DFT results

Formula & Case & Functional & Remark & Cobalt-oxygen distance in the activated complex (bond being broken) [Å] & Oxygen-hydrogen distance in the activated complex (bond being formed) [Å] & Imaginary frequency of the transition state (magnitude, rigid slab) [cm-1] & Q_ads^TS (Bader, net) [e] & ZPE correction to the forward barrier [eV] \\
\hline
the reaction Co(acac)3* + H* → Co(acac)2* + Hacac* on Co/Si-terminated CoSi(100) & Hacac: acetylacetone (enol), acac: acetylacetonate & rev-vdW-DF2 & the saddle is only one stage's, and another may be higher; DFT didn't follow the whole path & 1.96 & 1.29 & 1267 & -0.80 & -0.08 \\